Calculated properties

atomic H adsorbed on Ni/Si-terminated NiSi(111) precovered with 1.3 (EtCp) per nm², surface cell area 1.54 nm² / r²SCAN+rVV10//rev-vdW-DF2 (remark: the same calculation in rev-vdW-DF2 missed its lab check on clean surfaces; the clean surface's cell may differ in width) / change in adsorption energy from the clean surface (positive if weaker) -0.01 eV
H2O adsorbed on Ru(0001) precovered with 1.3 cod per nm², 1.59 nm² cell, cod: 1,5-cyclooctadiene / RPBE//rev-vdW-DF2 (remark: the same calculation in rev-vdW-DF2 missed its lab check on clean surfaces; the clean surface's cell may differ in width) / change in adsorption energy from the clean surface (positive if weaker) 0.10 eV
atomic N adsorbed on Mo(110) precovered with 2.3 (EtCp) per nm², 1.75 nm² cell / r²SCAN+rVV10//rev-vdW-DF2 (remark: the same calculation in rev-vdW-DF2 missed its lab check on clean surfaces; the clean surface's cell may differ in width) / change in adsorption energy from the clean surface (positive if weaker) 0.01 eV
hydrogen adatom on the (211) face of iridium with a pre-existing adlayer of 1.6 2,4-pentanedionate ligands per nm², 1.82 nm² cell, acac: acetylacetonate / RPBE//rev-vdW-DF2 (remark: the same calculation in rev-vdW-DF2 missed its lab check on clean surfaces; the layer has a lower arrangement that the search missed; the search may have missed a lower arrangement of the layer; the clean surface's cell may differ in width) / change in adsorption energy from the clean surface (positive if weaker) 0.03 eV